DFT results

cubic Mn2CoAl in No. 216 by MS0 → max. atomic spin moment m_s 3.554 Bohr magnetons